DFT results

Compound & System & Method & Remark & Result \\
\hline
F/a-SiO$_{2}$ at 4.1 F atoms nm⁻² & surface Si atom (bonded to 3 O, and to Cl of the adsorbate; 3.4 Å below the adsorbate-free surface's top heavy atom) beside reacted BCl3 (split into BCl2 (on O) and Cl (on Si)), adsorption density 0.69 nm⁻² & PBEsol ΔSCF on r2SCAN+rVV10 geometries & its lab check passed, but had no case like this; one small patch, and a learned potential made the glass; the surface is metastable, as it has a lower form; other products may be lower & Si 2p3/2 core-electron binding energy (CEBE) from the adsorbate-free substrate's vacuum level on a scale anchored to one measured line 109.14 eV; XPS chemical shift of Si 2p3/2 from the substrate component -0.11 eV \\
unpassivated silicon (100) in the p(2×2) tilted-dimer structure & Si atom (in C3H10NSi; bonded to N and 3 C) of reacted SiMe3(NHSiMe3) (split into C3H9Si (on Si) and C3H10NSi (on Si)), adsorption density 0.85 nm⁻² & HSE06 ΔSCF on r2SCAN+rVV10 geometries & its lab check passed, but had no case like this; other products may be lower & Si 2p3/2 core-electron binding energy (CEBE) from the adsorbate-free substrate's vacuum level on a scale anchored to one measured line 105.38 eV; XPS chemical shift of Si 2p3/2 from the substrate component 1.09 eV \\
beta-Si$_{3}$N$_{4}$ (0001) (clean surface) & surface Si atom (bonded to 3 N, and to Cl of the adsorbate; 0.3 Å below the adsorbate-free surface's top heavy atom; Si-N 1.61 to 1.77 Å, Si-adsorbate Cl 2.30 Å) beside intact adsorbed AlCl3, adsorption density 0.67 nm⁻² & r2SCAN ΔSCF on r2SCAN+rVV10 geometries & its lab check passed, but had no case like this; the surface is metastable, as it has a lower form; at best metastable, as a reacted form is lower & Si 2p3/2 core-electron binding energy (CEBE) from the adsorbate-free substrate's vacuum level on a scale anchored to one measured line 107.30 eV; XPS chemical shift of Si 2p3/2 from the substrate component 0.49 eV; initial-state contribution to the Si 2p3/2 core-level shift relative to the substrate peak 0.53 eV; core-hole screening contribution to the Si 2p3/2 BE shift relative to the substrate signal -0.04 eV \\
clean NiSi(010) (Pnma setting, b the shortest axis) & surface Si atom (bonded to H, 4 Ni and Si; 0.1 Å above the adsorbate-free surface's top heavy atom; one of 2 alike) beside reacted Si2H6 (split into H4Si2 (on Ni) and 2 × H (on Si)), adsorption density 0.89 nm⁻² & r2SCAN ΔSCF on r2SCAN+rVV10 geometries & its lab check passed, but had no case like this; the thin slab distorts; the surface is metastable, as it has a lower form; other products may be lower & BE(Si 2p3/2) relative to the Fermi edge with single-line experimental calibration 99.19 eV; XPS chemical shift of Si 2p3/2 from the substrate component -0.38 eV; initial-state contribution to the Si 2p3/2 core-level shift relative to the substrate peak -0.46 eV; core-hole screening contribution to the Si 2p3/2 BE shift relative to the substrate signal 0.08 eV \\
CoSi$_{2}$(111) without adsorbates, its outer trilayer consisting of one Co plane between two Si planes & surface Si atom (bonded to 3 Co, and to N of the adsorbate; level with the adsorbate-free surface's top heavy atom) beside intact adsorbed NMe3, adsorption density 0.91 nm⁻² & r2SCAN ΔSCF on r2SCAN+rVV10 geometries & its lab check passed, but had no case like this & BE(Si 2p3/2) relative to the Fermi edge with single-line experimental calibration 99.36 eV; XPS chemical shift of Si 2p3/2 from the substrate component -0.03 eV; initial-state contribution to the Si 2p3/2 core-level shift relative to the substrate peak 0.09 eV; core-hole screening contribution to the Si 2p3/2 BE shift relative to the substrate signal -0.12 eV \\
Ru(0001)-p(2×2)-O (θ = 1/4, hcp sites) & Si atom (in ClHSi; bonded to H and Cl, and to O and Ru of the surface) of reacted SiH2Cl2 (split into ClHSi (on O and Ru), H (on Ru) and Cl (on Ru)), adsorption density 0.99 nm⁻² & RPBE ΔSCF on r2SCAN+rVV10 geometries & its lab check passed, but had no case like this; other products may be lower & BE(Si 2p3/2) relative to the Fermi edge with single-line experimental calibration 100.43 eV \\